{"compound": "Cu6SeS5", "space_group": "P3m1, #156", "method": "DFT-PBE", "near-Fermi-level density of states (DOS, window half-width ≈ 0.4 eV) [states/eV per atom]": 0.349}
{"compound": "PdAuSn8", "space_group": "C222", "system": "(010) surface, 11.7 Å film", "method": "DFT-PBEsol", "work function [eV]": 4.0}